r2SCAN run on Au-Al compound AuAl2 (Fm-3m, #225), fluorite phase, (111)[11-2] shear deformation with the remaining strain components free to relax (remark: past the first instability in r2SCAN) finished: shortest Al–Al bond length at peak stress among bonds present in the unstrained crystal = 2.64 Å, longest Al–Al bond length at peak stress (bonds as defined in the unstrained crystal) = 3.48 Å, min. Au-Al distance at max. stress (neighbors defined at zero strain) = 2.58 Å, longest Au-Al distance at maximum stress among pairs that are neighbours in the undeformed lattice = 2.75 Å